Simulation summary

compound & symmetry & method & result \\
\hline
Hf$_{3}$Ga$_{4}$ & Cmcm & r²SCAN & worst-axis ρ$_{0λ}$ 19.6 ×10⁻¹⁶ Ω m² \\
AcRhF7 & P21 & r²SCAN & splitting between the top valence band and the next same-spin band 0.00 eV \\